Computed values

tetragonal Nb2MnPd (No. 123), point defect Pt_Pd, 1 in 8
functional: r²SCAN+rVV10
energy of substitution: -0.7 eV

orthorhombic Cd4Zn3S7 (No. 44), point defect Sb_S (site 4 of 7), 1 in 14
functional: PBEsol
energy of substitution: 2.7 eV

monoclinic In6Ga2As7Sb (No. 8), point defect Mg_In (site 2 of 6), 1 in 18
functional: LDA
remark: doubtful: it includes the strain energy of another functional's geometry
energy of substitution: 0.0 eV

trigonal Ni6Cu3Sn2Sb (No. 164), point defect Au_Ni (next to 4 Cu, 1 Sb and 3 Sn), 1 in 24
functional: SevenNet-l3i5 (machine-learned potential)
energy of substitution: 0.6 eV

rhombohedral MoAl5 (No. 167), point defect Ga_Al (next to 9 Al and 3 Mo), 1 in 40
functional: OFR2
remark: doubtful: it includes the strain energy of another functional's geometry
energy of substitution: 0.3 eV

Magnéli phase tetratitanium heptoxide, vanadium dopant on a Ti site (site 4 of 4), 1 in 16
functional: PBEsol
remark: doubtful
energy of substitution: 1.6 eV

tetragonal Zr4PtGa (No. 97), point defect Y_Zr, 1 in 16
functional: HSE06
remark: doubtful: the cells may differ in a second way, such as a distortion that only some of them made, so their differences needn't come from the stated change
energy of substitution: 0.4 eV

CsCl-type ruthenium monosilicide (No. 221), vanadium dopant on a Ru site, 1 in 16
functional: BEEF-vdW
remark: doubtful: it includes the strain energy of another functional's geometry
energy of substitution: 1.2 eV

trigonal NbWSe3Te (No. 156), point defect As_Te (site 2 of 2), 1 in 6
functional: OFR2
remark: doubtful: it includes the strain energy of another functional's geometry
energy of substitution: 0.7 eV

CrNiP (P-62m), As substituting for P (9-fold site), 1 in 9
functional: PET-OMat-S (machine-learned potential)
energy of substitution: 1.3 eV

GeSb4STe6 (P-3m1), Hg substituting for Sb (next to 6 Te), 1 in 16
functional: LDA
remark: doubtful: it includes the strain energy of another functional's geometry
energy of substitution: 0.3 eV

tetragonal Pb4Se3Te (No. 123), point defect Bi_Te, 1 in 4
functional: MS1
remark: doubtful: it includes the strain energy of another functional's geometry
energy of substitution: 1.4 eV

B5P2As2Sb (Imm2), Ga substituting for B (next to 2 As and 2 Sb), 1 in 25
functional: r2SCAN
energy of substitution: 1.3 eV

ScCuGe (P31m), Al substituting for Ge (next to 3 Cu and 6 Sc), 1 in 9
functional: r2SCAN
energy of substitution: 1.4 eV

D03 Fe3Ga (No. 225), point defect Au_Fe (next to 4 Fe and 4 Ga), 1 in 24
functional: r²SCAN+rVV10
energy of substitution: 0.1 eV

cubic yttrium hexaboride (YB6) (No. 221), point defect Bi_Y, 1 in 8
functional: SevenNet-l3i5 (machine-learned potential)
energy of substitution: 5.2 eV